Computed values

According to DFT (PBEsol), Cs2NaScCl6 (space group P4/mmm) (P4/mmm order with 67% unlike pairs) has an E − E(Fm-3m ordering) of 35.59 meV per atom.